When epsilon-Cu3Sn (Pmmn) (r2SCAN structure, axes a < c < b) is calculated with PBEsol + Boltzmann transport with a constant relaxation time (remark: the same calculation in r2SCAN missed its lab check on Hall coefficients for a constant mean free path), the weak-field ordinary Hall coefficient at 295 K with the magnetic field along the a axis is 0.292 ×10⁻¹⁰ m³/C, the ordinary RH (B ∥ b, B → 0, 295 K) is 0.479 ×10⁻¹⁰ m³/C, the low-field ordinary Hall coefficient RH at 295 K for B ∥ c is 1.12 ×10⁻¹⁰ m³/C and the ordinary Hall coefficient R0 in the weak-field limit at 295 K, averaged over directions (negative for electron-like carriers) is 0.630 ×10⁻¹⁰ m³/C. We ran r²SCAN ΔSCF on r²SCAN+rVV10 geometries on a Cl atom (bonded to Zr; accepting an H bond from N; one of 4 alike) of intact adsorbed ZrCl4 on NH2-terminated AlN(0001) with NH3 replacing NH2 on one in four of the top Al atoms (adsorbed at a surface density of 1.00 × 10¹⁴ per cm²) (remark: not checked against measurements; the slab has an unscreened polarization field) and found that its EB(Cl 2p3/2) − EB(Cl 2p3/2, Cl bonded to Zr in ZrCl4 gas) is -4.50 eV, its initial-state contribution to the Cl 2p3/2 core-level shift relative to Cl bonded to Zr in gas-phase ZrCl4 is -3.39 eV and its final-state relaxation contribution to the Cl 2p3/2 chemical shift from chlorine bonded to zirconium in the free ZrCl4 molecule is -1.11 eV. We ran HSE06 on r²SCAN geometries on an H atom (of a hydroxyl; nearest O at 1.006 and 1.60 Å; its O has Zn at 1.97 Å (which has 4 O), Zn at 2.02 Å (4 O), In at 2.24 Å (6 O)) at interstitial H (charge +1; as a hydroxyl; nearest metals Zn at 2.2 Å, Ga at 2.4 Å, Zn at 2.4 Å, In at 2.6 Å and In at 2.8 Å) in amorphous In-Ga-Zn-O (In:Ga:Zn = 2:1:1) (remark: such values missed their lab check, which had only other elements; a learned potential made the glass) and found that its ²H quadrupole coupling constant C_Q is 0.173 MHz and its η (EFG) is 0.07. When SiH2Cl2 adsorbed on the bare (111) facet of Rh (coverage 1.01 per nm², reacted: split into SiCl2 (on Rh) and 2 × H (on Rh), 2 Si-H bonds opened) is calculated with rev-vdW-DF2 (remark: the same calculation in r2SCAN+rVV10 missed its lab check), the adsorption energy with surface reaction, referenced to the gas-phase molecule (exothermic negative) is -3.10 eV. When a single Ta adatom on Ru(0001), with a full layer of H in fcc hollows is calculated with r²SCAN+rVV10 (remark: this method missed its lab check on metal adatoms; the adatom is metastable, as it's lower once it enters or rearranges the surface), the E_ads (vs. isolated atom, negative = bound) is -5.863 eV. When a dangling-bond center Ga2Al≡As• near the interface between Al2O3 and an As-terminated GaAs(001) substrate (1.0 Å into the GaAs from interface 2, the lower As-terminated (001) face of GaAs against Al2O3, total charge 0, reaction: among the atoms of As• + HF, a step that breaks As-H and Al-F and forms As-H and Al-F) is calculated with LC-ωPBE (remark: one path at one site in one model; the dangling bond's spin starts on another atom; an end point may not be fully relaxed; not checked against measurements), the energy of the initial state relative to the neutral passivated site alone and a free H atom is -3.25 eV and the energy of the final state relative to the neutral passivated site alone and a free H atom is -1.95 eV. When an unsupported 12-cation-layer slab model of the (10-10) surface of α-Al2O3 (corundum, R-3c) (hkl relative to a 4.8 Å × 4.8 Å × 13.0 Å cell, unpassivated) is calculated with r²SCAN+rVV10 (remark: not checked against measurements), the ECoN in cation layer 1 from the surface (mean of both sides) is 3.8, the ECoN in cation layer 2 from the surface (mean of both sides) is 5.0, the ECoN in cation layer 3 from the surface (mean of both sides) is 5.5, the ECoN in cation layer 4 from the surface (mean of both sides) is 5.7, the ECoN in cation layer 5 from the surface (mean of both sides) is 5.8 and the ECoN in cation layer 6 from the surface (mean of both sides) is 5.8. We ran B2GP-PLYP-D3(BJ)//ωB97X-D3(BJ) on the gas-phase dissociative electron attachment e⁻ + Se(tBu)Cl → SeCl + tBu⁻ (remark: not checked against measurements) and found that its 0 K thermochemical limit for the reaction is 2.67 eV. We ran r²SCAN-D4/SMD//B3LYP-D4 with no outer waters on C4H2O4²⁻ binding to [In(H2O)6]³⁺ in water to give [In(C4H3O4)(OH)(H2O)4]⁺ with release of H2O (ligand, in any protonation state: maleate) (remark: the same calculation in ωB97M-V/SMD missed its lab check; the method's mean absolute error on like measurements is 8.8 log units) and found that its log10 of the stability constant at 25 °C is 18.3. We ran r²SCAN+rVV10 on the reaction [C6H5N]H* + MoO2Cl2 → [C6H5N]MoOCl2(OH)* at a full inhibitor layer of aniline (bound by aniline → C6H6N* + ½ H2; 2.0 per nm²), less one molecule per cell, on bare Co(0001) surface (surface cell area 1.47 nm²) (remark: not checked against measurements; other bonds change too) and found that its final-state energy with products adsorbed, relative to reactants at infinite separation is -3.34 eV. When a Pt_{Si} center in c-silicon (charge +1, spin 1/2, about C3v symmetry, nucleus: Si with 4 Si at 2.35 to 2.36 Å, 3.8 Å from the atom with the most spin, mean of 3 alike) is calculated with HSE06 (remark: the isotropic part lacks core polarization), the ²⁹Si A-tensor principal component of least magnitude is -12.1 MHz, the median-magnitude eigenvalue of A(²⁹Si) is -12.6 MHz and the ²⁹Si A-tensor eigenvalue of greatest magnitude is -24.5 MHz. When wurtzite-type GaN with lanthanum substituted on 8.33% of the cation sites (stress-free, single Ga44La4N48 special quasirandom structure, collective polarization reversal through the hexagonal-BN-like intermediate) is calculated with r²SCAN (remark: the same calculation in r2SCAN+rVV10 missed its lab check; real films switch at far lower fields), the forward-switching intrinsic Ec, from the steepest gradient of the energy–polarization path is 33.7 MV/cm and the backward intrinsic coercive field (maximum-slope estimate from the switching path) is 33.4 MV/cm. When an O atom (bonded to 1 In and 3 Zn; 3.53 Å from the defect) at interstitial H (charge -1; as H on metal; nearest metals Zn at 1.7 Å, Zn at 1.9 Å, Zn at 2.3 Å, Zn at 2.6 Å and Zn at 3.1 Å) in indium zinc oxide (amorphous, 1 In per 5 Zn) is calculated with r²SCAN (remark: such values missed their lab check; a learned potential made the glass; usually not the lowest form at this charge), the C_Q(¹⁷O) is -1.96 MHz and the η (EFG) is 0.74. We ran PW6B95-D3(BJ)//ωB97X-D3(BJ) on the reactant complex of the gas-phase abstraction CuCl + CH3 → Cu + CH3Cl (doublet state) (remark: not checked against measurements) and found that its H − H(separated reactants) at 298 K is -118.8 kJ mol⁻¹. When dissolved Ru in Al3Sc (Pm-3m) (rich limits set by the pure elements or spontaneous vacancies, ignoring other compounds) is calculated with RPBE on r²SCAN geometries (remark: the same calculation in r2SCAN missed its lab check), the equilibrium activation energy Q for diffusion via Al vacancies in the Al-rich limit, measured from its lowest-energy site is 3.19 eV and the Q (V_Al mechanism, equilibrium, Sc-rich, from the most stable site) is 2.61 eV. When P at the bcc-Mo Σ17 (530)[001] symmetric tilt grain boundary (one segregated atom for every 0.87 nm² of boundary) is calculated with RPBE (remark: the same calculation in r2SCAN missed its lab check), the impurity segregation energy from substitutional solution in bulk molybdenum, energetically most favourable site (negative if bound) is -1.75 eV.